tetragonal LaRh2P2(100) (P4/nmm) (d_slab = 12.5 Å) was studied in HISS, where its electronic density of states near the Fermi level (within about 0.2 eV) equals 0.224 states/eV per atom.
Within r²SCAN, Ga on the Al site (site 1 of 2) in tetragonal WRu4Al3 (I4/mmm) (substitution level 1/12) is found to have a cell parameter a of 4.261 Å, a c-axis length of 12.05 Å, a mean distance between the dopant and its 8 nearest neighbours of 2.618 Å and a relative change in volume per atom of 0.072 %.